Task: estimate the LC-ωPBE-D3(BJ)/SMD//B3LYP-D4 result for the aqueous cleavage of the Si-N bond of SiF3-N(SiH3)2 (a cluster model of silicon nitride) by H3PO4 with H3O⁺ (3 further explicit waters, etchant at 1 mol/L, its parts already together, associative path) (remark: this method missed its lab check; the change with temperature is unreliable; ωB97M-V's Si-N barriers are far below those from measured etch rates).
Answer: log10 of the Eyring rate per bond in s⁻¹ (80 °C, 1 mol/L of preassociated etchant) 5.1 and log10 of the Eyring rate per bond in s⁻¹ (160 °C, 1 mol/L of preassociated etchant) 4.5

Task: estimate the DFT-r2SCAN result for an interstitial O atom close to the interface of HfO2/SiO2 with Si0.75Ge0.25(001) pseudomorphically strained to Si (0.9 Å inside the amorphous SiO2 layer from interface 1, the top (001) Si0.75Ge0.25 face, coordinated by 2 Si when q = 0 and by 2 Si when q = -2) (remark: one site in one model; a metastable level in HSE06; its rebonding leaves an atom further out short of a bond; the defect moves or rebonds away from this site; not converged with the cell's size; the same calculation in HSE06 missed its lab check).
Answer: transition level above valence band of Si0.75Ge0.25 (0/-1) 0.43 eV